DFT results

At the rVV10 level, At₂Cl (C2) shows a lowest Γ-point phonon frequency excluding acoustic modes (imaginary reported as negative) of 19.37 cm-1. According to DFT (PBEsol), Nb₂Zr₂C₃ (R3m) has a lowest Γ-point phonon frequency excluding acoustic modes (imaginary reported as negative) of 77.40 cm-1. According to Stillinger-Weber (force field), Hg₂ZnSe₃ (P3m1) has a lowest Γ-point phonon frequency excluding acoustic modes (imaginary reported as negative) of 38.16 cm-1. According to r2SCAN meta-GGA, InGaAl₃Sb₅ (Imm2) has a lowest Γ-point phonon frequency excluding acoustic modes (imaginary reported as negative) of 41.55 cm-1. According to HSE06 hybrid DFT, La3AlC (Pm-3m) has a lowest Γ-point phonon frequency excluding acoustic modes (imaginary reported as negative) of -309.6 cm-1. According to PET-OMat-S (machine-learned potential), tiemannite (mercuric selenide) ((110)-plane biaxial strain: +2%) has a lowest Γ-point phonon frequency excluding acoustic modes (imaginary reported as negative) of 102.5 cm-1. At the r2SCAN meta-GGA level, InAl₅N₄As₂ (R3) ((0001)-plane biaxial strain: +1.6%) shows a lowest Γ-point phonon frequency excluding acoustic modes (imaginary reported as negative) of 93.24 cm-1, an average ε∞ of 6.377 and a long-wavelength index of refraction (isotropic average) of 2.525. At the DFT (PBEsol) level, LuAuSi (P6₃/mmc) shows a lowest Γ-point phonon frequency excluding acoustic modes (imaginary reported as negative) of -103.3 cm-1. According to DFT (PBEsol), Y₃Zn₂CdIn₆ (C2/m) (under uniaxial strain of +1% in the [010] direction) has a lowest Γ-point phonon frequency excluding acoustic modes (imaginary reported as negative) of 44.27 cm-1. According to r2SCAN meta-GGA, MgSiF6 (Fm-3m) has a lowest Γ-point phonon frequency excluding acoustic modes (imaginary reported as negative) of -56.54 cm-1, an average ε∞ of 1.810, a long-wavelength index of refraction (isotropic average) of 1.345 and a birefringence n∥ − n⊥ relative to the optic axis of 0.000. At the r2SCAN meta-GGA level, YSn2N3 (I4/mmm) shows a lowest Γ-point phonon frequency excluding acoustic modes (imaginary reported as negative) of -152.5 cm-1. According to rev-vdW-DF2, Sn₃PtS₇Te (R3m) has a lowest Γ-point phonon frequency excluding acoustic modes (imaginary reported as negative) of 57.71 cm-1. At the DFT (PBEsol) level, W₂Al (I4/mmm) shows a lowest Γ-point phonon frequency excluding acoustic modes (imaginary reported as negative) of 147.6 cm-1. According to PET-OMAD-S (machine-learned potential), L12 TaRh₃ (under uniaxial strain of -3.6% in the [110] direction) has a lowest Γ-point phonon frequency excluding acoustic modes (imaginary reported as negative) of 132.8 cm-1. According to HSE06 hybrid DFT, Au₅Ni (P4/mmm) (lattice parameters set to Pt₅Ni values) has a lowest Γ-point phonon frequency excluding acoustic modes (imaginary reported as negative) of 54.45 cm-1. According to rVV10, O1-nickel dioxide (remark: doubtful: it relaxed to a cell whose proportions differ from the given one's by over 8%) has a lowest Γ-point phonon frequency excluding acoustic modes (imaginary reported as negative) of 471.2 cm-1. At the PET-OMat-S (machine-learned potential) level, ordered In₀.₂Ga₀.₈As (I4̄m2) shows a lowest Γ-point phonon frequency excluding acoustic modes (imaginary reported as negative) of 45.91 cm-1. According to r2SCAN meta-GGA, ordered Ga₀.₆₂₅In₀.₃₇₅N (P3m1) has a lowest Γ-point phonon frequency excluding acoustic modes (imaginary reported as negative) of 43.15 cm-1. According to HSE06 hybrid DFT, TiRh₅ (Cmmm) has a lowest Γ-point phonon frequency excluding acoustic modes (imaginary reported as negative) of 133.3 cm-1. According to PET-MAD-S 1.6 (machine-learned potential), Sn₅SSeTe₃ (Cm) (lattice parameters set to Ge₅SSeTe₃ values) has a lowest Γ-point phonon frequency excluding acoustic modes (imaginary reported as negative) of 45.50 cm-1. According to r2SCAN meta-GGA, Tl2SiSe3 (P-1) has a lowest Γ-point phonon frequency excluding acoustic modes (imaginary reported as negative) of 24.29 cm-1. According to DFT (PBEsol), Sr₃Y₂O₆ (I4/mmm) has a lowest Γ-point phonon frequency excluding acoustic modes (imaginary reported as negative) of -100.5 cm-1, an average ε∞ of 3.977, a long-wavelength index of refraction (isotropic average) of 1.994 and a birefringence n∥ − n⊥ relative to the optic axis of 0.035. According to DFT-LDA, Ba3Ga2O6 (I4/mmm) has a lowest Γ-point phonon frequency excluding acoustic modes (imaginary reported as negative) of 67.69 cm-1, an average ε∞ of 4.674 and a long-wavelength index of refraction (isotropic average) of 2.162. At the DFT (PBEsol) level, Y₂Ge₂O₇ (yttrium pyrogermanate) (C2/m) ((001)-plane biaxial strain: +1%) shows a lowest Γ-point phonon frequency excluding acoustic modes (imaginary reported as negative) of -31.88 cm-1.